Computed values

According to DFT-PBEsol, the band of the O-H stretch of weakly hydrogen-bonded OH bonded to Si (the higher in wavenumber of 2 such; 2 modes per cell) at the reacting site before the step O-HfCl3* + N2H4 → O-HfCl2(NHNH2)* + HCl (earlier: HfCl4 binds at O-H and loses Cl as HCl) on α-cristobalite SiO2(101) with 4.9 single silanols per nm² (1.6 nm² cell) has a mean length of the stretching bonds of 0.978 Å.